{"formula": "Ge(100)-(2×1) with every dimer capped by one OH and one H, the OH groups aligned on one side of the row", "case": "Cl atom (in Cl2HSi; bonded to Si; one of 2 alike) of reacted SiH2Cl2 (split into Cl2H2OSi (with OH from the slab, with no bond to the surface) and H (on Ge)), coverage 0.78 per nm²", "xc": "HSE06 ΔSCF on r2SCAN+rVV10 geometries", "remark": "not checked against measurements; other products may be lower", "Cl 2p3/2 XPS chemical shift referenced to the Cl atom bonded to Si in the free SiH2Cl2 molecule [eV]": -1.50}
{"formula": "bare cubic TaN(100), distorted", "case": "Cl atom (bonded to Si, and to Ta of the surface; one of 2 alike) of intact adsorbed SiH2Cl2, coverage 0.65 per nm²", "xc": "PBEsol ΔSCF on r2SCAN+rVV10 geometries", "remark": "not checked against measurements; the thin slab distorts; the surface is metastable, as it has a lower form; the slab is probably too thin, so it may be 0.4 eV off; at best metastable, as a reacted form is lower", "Cl 2p3/2 binding energy shift relative to Cl bonded to Si in gas-phase SiH2Cl2 (work function of the adsorbate-free surface added) [eV]": -3.21}
{"formula": "O-covered Ir(111) (0.25 ML, fcc sites, 2×2)", "case": "Cl atom (bonded to Ir of the surface) of reacted WOCl4 (split into Cl3OW (on Ir and O) and Cl (on Ir)), coverage 0.98 per nm²", "xc": "PBEsol ΔSCF on r2SCAN+rVV10 geometries", "remark": "not checked against measurements; other products may be lower", "Cl 2p3/2 binding energy shift relative to Cl bonded to W in gas-phase WOCl4 (work function of the adsorbate-free surface added) [eV]": -3.24}
{"formula": "bare monoclinic HfO2(-111)", "case": "Cl atom (bonded to 2 Hf of the surface) of the adsorbed product of the step SiCl4 → SiCl3* + Cl*, coverage 0.76 per nm²", "xc": "r2SCAN ΔSCF on r2SCAN+rVV10 geometries", "remark": "not checked against measurements; the product may have lower forms", "Cl 2p3/2 XPS chemical shift referenced to the Cl atom bonded to Si in the free SiCl4 molecule [eV]": -3.30, "initial-state contribution to the chlorine 2p3/2 chemical shift from chlorine bonded to silicon in SiCl4 vapour [eV]": -1.61, "core-hole screening part of the Cl 2p3/2 CLS relative to Cl bonded to Si in an isolated SiCl4 molecule [eV]": -1.69}
{"formula": "adsorbate-free Ta(110)", "case": "Cl atom (in BCl2; bonded to B, and to 3 Ta of the surface) of the adsorbed product of the step BCl3 → BCl2* + Cl*, coverage 0.81 per nm²", "xc": "r2SCAN ΔSCF on r2SCAN+rVV10 geometries", "remark": "not checked against measurements; the product may have lower forms", "Cl 2p3/2 binding energy shift relative to Cl bonded to B in gas-phase BCl3 (work function of the adsorbate-free surface added) [eV]": -1.79, "Cl 2p3/2 BE shift, initial-state part (adsorbate-free surface WF added, reference: Cl bonded to B in gas-phase BCl3) [eV]": 1.66, "electronic relaxation part of the work-function-corrected chlorine 2p3/2 XPS shift vs. Cl attached to B in BCl3 vapour (Φ of the adsorbate-free surface added) [eV]": -3.45}
{"formula": "clean amorphous Al2O3", "case": "Cl atom (bonded to Zr; 1.7 Å above the adsorbate-free surface's top heavy atom) of intact adsorbed ZrCl4, coverage 0.90 per nm²", "xc": "r2SCAN ΔSCF on r2SCAN+rVV10 geometries", "remark": "not checked against measurements; one small patch, and a learned potential made the glass; at best metastable, as a reacted form is lower", "Cl 2p3/2 XPS chemical shift referenced to the Cl atom bonded to Zr in the free ZrCl4 molecule [eV]": -1.30, "initial-state contribution to the chlorine 2p3/2 chemical shift from chlorine bonded to zirconium in ZrCl4 vapour [eV]": -0.40, "core-hole screening part of the Cl 2p3/2 CLS relative to Cl bonded to Zr in an isolated ZrCl4 molecule [eV]": -0.90}
{"formula": "α-cristobalite SiO2(101) with 4.9 OCH3 per nm²", "case": "Cl atom (bonded to C of the surface) of reacted BCl3 (split into BCl2 (on O) and CH3Cl (with CH3 from the slab, with no bond to the surface)), coverage 0.61 per nm²", "xc": "HSE06 ΔSCF on r2SCAN+rVV10 geometries", "remark": "not checked against measurements; other products may be lower", "Cl 2p3/2 XPS chemical shift referenced to the Cl atom bonded to B in the free BCl3 molecule [eV]": -2.23}
{"formula": "hydroxyl-covered wurtzite-type ZnO(0001) bearing 5.6 bridge-bonded OH groups per square nanometer", "case": "Cl atom (bonded to Hf) of intact adsorbed HfCl4, coverage 0.92 per nm²", "xc": "r2SCAN ΔSCF on r2SCAN+rVV10 geometries", "remark": "not checked against measurements; the slab has an unscreened polarization field; a bond of the surface opens", "Cl 2p3/2 XPS chemical shift referenced to the Cl atom bonded to Hf in the free HfCl4 molecule [eV]": -3.58, "initial-state contribution to the chlorine 2p3/2 chemical shift from chlorine bonded to hafnium in HfCl4 vapour [eV]": -2.57, "core-hole screening part of the Cl 2p3/2 CLS relative to Cl bonded to Hf in an isolated HfCl4 molecule [eV]": -1.01}
{"formula": "bare Ru(0001)", "case": "Cl atom (bonded to Hf, and to Ru of the surface; one of 2 alike) of intact adsorbed HfCp2Cl2, coverage 0.99 per nm²", "xc": "RPBE ΔSCF on r2SCAN+rVV10 geometries", "remark": "not checked against measurements; partly dissociated, with a bond stretched by over 18%", "core-level Cl 2p3/2 binding-energy shift (relative to Cl bonded to Hf in gaseous HfCp2Cl2, after adding the adsorbate-free surface's work function) [eV]": -0.48}